Calculated properties

r2SCAN+U predicts that NiMn(CO3)2 (R-3) has a density ρ of 4.02 g/cm3 and a ΔE vs. competing phases of 1 meV/atom.
r2SCAN+rVV10 predicts that La2SnTe3 (P4_2/nmc) has a density ρ of 6.83 g/cm3, a ΔE vs. competing phases of 37 meV/atom and an atomisation energy per atom of 4.77 eV per atom.
PBE gives Lu2RhAuSb2 (I-42d) a density ρ of 10.47 g/cm3, a ΔE vs. competing phases of -51 meV/atom, an atomisation energy per atom of 4.66 eV per atom and a DOS at the Fermi level of 0.01 per eV per atom.
PBE predicts that Ti3Re3BeSi2 (P-62m) has a density ρ of 10.17 g/cm3, an atomisation energy per atom of 6.41 eV per atom and a DOS at the Fermi level of 0.58 per eV per atom.
r2SCAN predicts that BaBeTiO4 (P-3) has a density ρ of 4.36 g/cm3, a ΔE vs. competing phases of 82 meV/atom and an atomisation energy per atom of 6.31 eV per atom.
r2SCAN+rVV10 gives RbIBr2 (Pa-3) a density ρ of 4.05 g/cm3 and an atomisation energy per atom of 2.38 eV per atom. Measurements on RbIBr2 (orthorhombic, Pnma) find a density of 3.84 g/cm³.
PBE predicts that CsCu3O2 (P-3m1) has a density ρ of 4.39 g/cm3, a ΔE vs. competing phases of -36 meV/atom and an atomisation energy per atom of 3.66 eV per atom.
r2SCAN predicts that Ni2CoSiS4 (C2) has a density ρ of 4.11 g/cm3, a ΔE vs. competing phases of 69 meV/atom and an atomisation energy per atom of 4.33 eV per atom.
r2SCAN+U predicts that Rb2FeCrF6 (I4/mmm) has a density ρ of 4.32 g/cm3.
r2SCAN+rVV10 predicts that K3AgI4 (P-42_1c) has a density ρ of 4.14 g/cm3, a ΔE vs. competing phases of 25 meV/atom and an atomisation energy per atom of 2.78 eV per atom.
r2SCAN gives KCuTe (P63/mmc) a density ρ of 4.45 g/cm3, a ΔE vs. competing phases of -4 meV/atom and an atomisation energy per atom of 3.04 eV per atom.
r2SCAN+U gives CoB2O4 (I-4) a density ρ of 4.09 g/cm3 and a ΔE vs. competing phases of 49 meV/atom.
PBE gives Mn2NiSi6 (Cmmm) (without spin polarization) a density ρ of 4.83 g/cm3, an atomisation energy per atom of 4.74 eV per atom and a DOS at the Fermi level of 0.37 per eV per atom.
r2SCAN gives ThIrGe (Amm2) a density ρ of 12.68 g/cm3, a ΔE vs. competing phases of 19 meV/atom, an atomisation energy per atom of 6.60 eV per atom and a DOS at the Fermi level of 0.81 per eV per atom.
r2SCAN+rVV10 predicts that CrF2 (P2_1/c) has a density ρ of 3.90 g/cm3 and an atomisation energy per atom of 4.55 eV per atom. When it is measured, the density is 3.79 g/cm³ (monoclinic) and the cohesive energy is 4.75 eV per atom (heats of formation).
r2SCAN gives beta-AgI (P63mc) a density ρ of 5.48 g/cm3, a ΔE vs. competing phases of -82 meV/atom and an atomisation energy per atom of 2.37 eV per atom. Experimentally, it has a density of 5.683 g/cm³ (iodargyrite, X-ray). Experimentally, AgI (phase not stated) has a cohesive energy of 108 kcal/mol.
r2SCAN predicts that PrPaO4 (I41/amd) has a density ρ of 8.73 g/cm3 and a ΔE vs. competing phases of 29 meV/atom.
PBE gives LiYAs2 (P4/nmm) a density ρ of 5.16 g/cm3, a ΔE vs. competing phases of 16 meV/atom, an atomisation energy per atom of 3.95 eV per atom and a DOS at the Fermi level of 0.21 per eV per atom.
r2SCAN gives Th3Sn (Pm-3m) a density ρ of 11.22 g/cm3, an atomisation energy per atom of 5.61 eV per atom and a DOS at the Fermi level of 1.19 per eV per atom.
r2SCAN gives NaNbO3 (Fd-3m) a density ρ of 3.86 g/cm3, a ΔE vs. competing phases of 118 meV/atom and an atomisation energy per atom of 5.83 eV per atom. Experiment gives NaNbO3 (orthorhombic, Pbcm) a density of 4.55 g/cm³.
r2SCAN predicts that Sr2ZnS3 (Pnma) has a density ρ of 3.94 g/cm3, a ΔE vs. competing phases of 36 meV/atom and an atomisation energy per atom of 4.25 eV per atom.
r2SCAN+rVV10 predicts that defect chalcopyrite HgAl2Te4 has a density ρ of 5.65 g/cm3, a ΔE vs. competing phases of -33 meV/atom and an atomisation energy per atom of 3.06 eV per atom. Measurements on it find a density of 5.81 g/cm³ (defect chalcopyrite (uncertain)).
r2SCAN+U predicts that K2CrCl4 (Cmce) has a density ρ of 2.33 g/cm3 and a ΔE vs. competing phases of -6 meV/atom.
r2SCAN predicts that GdNb3WC5 (R3m) has a density ρ of 9.53 g/cm3, a ΔE vs. competing phases of 88 meV/atom, an atomisation energy per atom of 7.36 eV per atom and a DOS at the Fermi level of 0.30 per eV per atom.
r2SCAN predicts that BaCuScTe2S (Cmcm) has a density ρ of 5.58 g/cm3, a ΔE vs. competing phases of 33 meV/atom and an atomisation energy per atom of 4.42 eV per atom.
r2SCAN gives SrPtCd2 (Cmcm) a density ρ of 8.77 g/cm3, a ΔE vs. competing phases of -18 meV/atom, an atomisation energy per atom of 3.01 eV per atom and a DOS at the Fermi level of 0.50 per eV per atom.
r2SCAN predicts that LaOsN3 (R-3c) has a density ρ of 10.20 g/cm3, an atomisation energy per atom of 5.81 eV per atom and a DOS at the Fermi level of 0.36 per eV per atom.
r2SCAN+D4 gives S18Cl2 (C2) a density ρ of 2.02 g/cm3 and a ΔE vs. competing phases of 47 meV/atom.
PBE predicts that LaRh2P2 (I4/mmm) has a density ρ of 7.59 g/cm3, an atomisation energy per atom of 5.62 eV per atom and a DOS at the Fermi level of 0.93 per eV per atom.
r2SCAN+rVV10 gives CaUO4 (R-3m) a density ρ of 7.52 g/cm3, a ΔE vs. competing phases of -144 meV/atom and an atomisation energy per atom of 6.79 eV per atom. In the lab, it shows a density of 7.45 g/cm³.
r2SCAN gives NaBa2PuO6 (P2_1/c) a density ρ of 6.74 g/cm3, a ΔE vs. competing phases of -81 meV/atom and an atomisation energy per atom of 5.34 eV per atom.
r2SCAN predicts that Fe2(NH3)2S3 (Cm) has a density ρ of 2.02 g/cm3, a ΔE vs. competing phases of 26 meV/atom and an atomisation energy per atom of 3.62 eV per atom.